Simulation summary

* BiSb₃Te₆ in No. 1, neutral Te vacancy (site 5 of 6), 30-atom simulation cell, with respect to the elemental phases: LDA (remark: doubtful: it includes the strain energy of another functional's geometry) E_f 1.63 eV
* CdSeTeZn in No. 8, neutral Cd-on-Te antisite (site 2 of 3), 24-atom simulation cell, with respect to the elemental phases: RPBE (remark: doubtful: it includes the strain energy of another functional's geometry) E_f 2.43 eV
* Ge₇Sn in No. 121, neutral Sn-on-Ge antisite (site 2 of 3), tin-rich, 32 atoms/cell: PET-OMAD-S (machine-learned potential) E_f 0.22 eV
* Li₁₅Si₄ in No. 220, neutral Si vacancy, lithium-rich, 38 atoms/cell: r2SCAN (remark: doubtful: it includes the strain energy of another functional's geometry) E_f -0.16 eV
* BiSb₃Se₃Te₃ in No. 8, neutral Se vacancy (next to 6 Sb), 30-atom simulation cell, with respect to the elemental phases: r2SCAN+D4 (remark: doubtful: it includes the strain energy of another functional's geometry) E_f 1.95 eV
* O₈ScTa₂Y in No. 3, neutral Sc-on-Ta antisite (site 2 of 2), 24-atom simulation cell, with respect to the elemental phases: vdW-DF-cx (remark: doubtful: it includes the strain energy of another functional's geometry) E_f 3.88 eV
* Ge₇S₂SeTe₄ in No. 8, neutral Ge vacancy (site 3 of 7), 42-atom simulation cell, with respect to the elemental phases: PBE E_f 0.73 eV
* MoPt₂Si₃ in No. 26, neutral Pt vacancy (5-fold site), 24-atom simulation cell, with respect to the elemental phases: optB88-vdW (remark: doubtful: it includes the strain energy of another functional's geometry) E_f 2.06 eV